Calculated properties

ZnAg4S3 (P21, monoclinic) was studied in r²SCAN+rVV10, where its density equals 6.62 g/cm³, its energy above competing phases equals 55 meV/atom and its cohesive energy equals 3.22 eV/atom.